DFT results

crystal	symmetry	case	method	remark	result
titanium manganese iron germanide TiMnFeGe	F-43m	(111) surface plane, terminated by Ti over Fe	r2SCAN	-	work function 3.6 eV
gallium nitride GaN	-	defect pair of Fe replacing Ga and a missing Ga atom	r2SCAN	-	(+1/0) CTL above the VBM 0.15 eV; (0/−1) CTL above the VBM 0.97 eV; (−1/−2) CTL above the VBM 1.39 eV; (−2/−3) CTL above the VBM 1.88 eV
titanium niobium carbide TiNb2C3	C2/m	(131) surface plane, terminated by TiNb2C3 over TiNb2C3	r2SCAN	-	work function 3.6 eV
orthorhombic Ca2Si	-	missing Si atom, in the growth that favours it most	r²SCAN with HSE06 band edges	further charges may be stable	defect formation energy at the valence band maximum (q = +3) 0.21 eV; defect formation energy at the valence band maximum (q = +2) -0.11 eV; defect formation energy at the valence band maximum (q = +1) 0.30 eV; defect formation energy at the valence band maximum (q = 0) 1.01 eV
zinc-blende CdTe	F-43m	P on Te's site next to a vacancy of Cd	r2SCAN	the host may rearrange around P_Te–v_Cd(-1); P_Te–v_Cd can rearrange into a lower defect	(−1/−2) CTL above the VBM 0.54 eV
BaY2ZnO5	Pnma	(011) surface, ending in Zn over O	r2SCAN	-	depth of empty surface states below the conduction band minimum 0.54 eV; mean in-plane tensile surface stress 1.0 N/m
La6ZnGe2S14	P3	(10-10) surface, ending in half a plane of Zn over S	r2SCAN	-	average surface energy of the two slab faces 0.64 J m⁻²; E − E_VBM of occupied surface states 0.17 eV; average tensile surface stress (τ11 + τ22)/2 0.4 N/m
magnesium mercury cadmium sulfide Mg2HgCdS4	I-42m	In replacing Cd, in the growth that favours it most	r²SCAN with HSE06 band edges	-	defect formation energy at the valence band maximum (q = +1) -1.55 eV; defect formation energy at the valence band maximum (q = 0) 1.00 eV
yttrium nickel iridium silicide Y2NiIr4Si3	P-4m2	(100) surface plane, terminated by YNiIr2Si over YIr2Si2	r2SCAN	-	work function 4.2 eV
α-quartz GeO2	P3121	defect pair of Hf replacing Ge and a missing Ge atom	PBE0	the host may rearrange around Hf_Ge–v_Ge(+1); v_Ge can rearrange into a lower defect	binding energy of the complex ((Hf(Ge)-V(Ge))^{•} from Hf(Ge)^{•} + V(Ge)^{×}, positive = bound) 2.22 eV
Zr3CoRu2 intermetallic	P4/mmm	neutral missing Zr atom, site 2g at 0 0 0.34, Zr-rich	r2SCAN	ends as Co on Zr's site beside a vacancy of Co	defect formation energy without geometry optimisation 4.20 eV; net magnetic moment change Δμ -0.6 μ_B
thallium bismuth tin sulfide TlBiSnS3	P21/m	-	r²SCAN+rVV10	-	E_hull 14 meV/atom; cohesive energy Ec 3.43 eV per atom; density 6.70 g cm⁻³; ΔEf with SOC -0.412 eV per atom
sodium gallium oxide Na8Ga2O7	P21/c	Si replacing Ga, site 4e at 0.41 0.2 0.23, in the growth that favours it most	r²SCAN with HSE06 band edges	-	formation energy with the Fermi level at midgap -0.72 eV
Ba2ScGaO5	Imma	(011) surface, ending in half a plane of Sc over O	r2SCAN	-	outward displacement of the outermost Sc atoms relative to the slab centre -0.40 Å
Bi2O2(SO4)	C2/c	F replacing O, site 8f at 0.25 0.47 0.62, in the growth that favours it most	r²SCAN with HSE06 band edges	-	formation energy with the Fermi level at midgap -0.06 eV
Ag2CdSnSe2S2	Fmm2	In replacing Cd	HSE06	-	(+1/0) CTL above the VBM 0.89 eV; (+1/0) CTL below the CBM 0.01 eV
Rb2NaAl6F21	C2	self-trapped electron	r2SCAN	By its imaginary polar vibration the perfect crystal would distort at 0 K, and these numbers are for the undistorted form	self-trapping energy 0.13 eV; level position below the CBM 5.06 eV; lattice deformation energy 4.93 eV
ScMn2BC	Cmcm	(112) surface plane, terminated by Mn over B	r2SCAN	-	site-projected magnetic moment of the outermost Mn atoms 2.96 μ_B
zirconium cobalt silicide ZrCo2Si2	I4/mmm	(001) surface plane, terminated by Zr over Si	r2SCAN	-	work function 2.9 eV
ZrIr	Pm-3m	(110) surface, ending in ZrIr over ZrIr	r2SCAN	-	outward displacement of the outermost Zr atoms relative to the slab centre 0.05 Å; outward displacement of the outermost Ir atoms relative to the slab centre -0.23 Å
copper magnesium titanium sulfide Cu2MgTiS4	I-42m	missing Mg atom	r²SCAN with HSE06 band edges	further charges may be stable	ZPL (e⁻ capture at q = 0) 1.57 eV; Franck–Condon relaxation energy on electron trapping by the 0 charge state 1.91 eV; average phonon energy ⟨ħω⟩ for electron trapping at a defect of charge 0 16 meV; lower-bound estimate of the Huang–Rhys parameter S for electron trapping in charge state 0 122.2; classical barrier height Eb for radiationless electron capture at defect charge 0 0.02 eV
Ni2Fe3Sn(PO4)6	R3	(01-12) surface, ending in half a plane of Ni over 2 O and, on the other side, ending in half a plane of Ni over 2 O and 4 O	r2SCAN	-	average surface energy of the two slab faces 0.60 J m⁻²; average tensile surface stress (τ11 + τ22)/2 0.2 N/m
PrBO3	Pnma	Si replacing B	r²SCAN with HSE06 band edges	4f levels left out	(+1/0) CTL above the VBM 3.69 eV; (+1/0) CTL below the CBM 2.65 eV; (0/−1) CTL above the VBM 3.82 eV; (0/−1) CTL below the CBM 2.52 eV
Ag3Sn2Ge3P6	I-43m	missing P atom	r²SCAN with HSE06 band edges	-	(0/−1) CTL above the VBM 0.02 eV; (0/−1) CTL below the CBM 0.48 eV; (−1/−2) CTL above the VBM 0.09 eV; (−1/−2) CTL below the CBM 0.41 eV; (−2/−3) CTL above the VBM 0.21 eV; (−2/−3) CTL below the CBM 0.29 eV